* Pt$_{3}$SiGe$_{4}$ (No. 6): LDA calculated energy band gap 0.00 eV
* Pt$_{3}$PdSe$_{8}$ (No. 148), +2.4% biaxial strain in the (0001) plane: r2SCAN+SOC DOS within ~0.4 eV of E$_{F}$ 0.630 states/eV per atom
* TaLaCa$_{2}$O$_{6}$ (No. 14): MACE-MPA-0 (machine-learned potential) minimum optical phonon frequency ω$_{min}$ at the Γ point (imaginary modes negative) -41.13 cm^-1
* ordered NaBr$_{0.5}$I$_{0.5}$ (No. 123): HSE06 calculated energy band gap 4.86 eV